crystal, space group, theory, volume [Å3/atom]
Cl1 F2 N1 Ti2, Pmmm, PET-OMAD-S (machine-learned potential), 13.2